{"compound": "tapiolite FeTa₂O₆ (1 1 0)", "method": "PET-MAD", "MLIP molecular adsorption energy of H₂O (MLIP-relaxed structures) [eV]": -1.58}
{"compound": "TiFeB₃ (1 3 1)", "space_group": "Cmcm", "method": "PET-MAD", "MLIP molecular adsorption energy of H₂O (MLIP-relaxed structures) [eV]": -1.03}